Q: What does r2SCAN give for K3H2F (space group Immm, no. 71)?
A: The volume per atom is 21.0 Å3/atom.

Task: estimate the WC result for Hf2InAl (space group I-4m2).
Answer: volume per atom 20.0 Å3/atom